Computed values

| Crystal | System | Theory | Remark | Stable charge q between the valence and conduction band edges of a-InGaZn$_{4}$O$_{7}$ [e] |
|---|---|---|---|---|
| Hf_Zn defect near the interface between amorphous HfO$_{2}$ and the amorphous InGaZn$_{4}$O$_{7}$ beneath it | d = 7.0 Å from interface 1 into a-InGaZn$_{4}$O$_{7}$, local coordination 4 × O | r2SCAN meta-GGA | one site in one model; shallow levels aren't counted | 2 |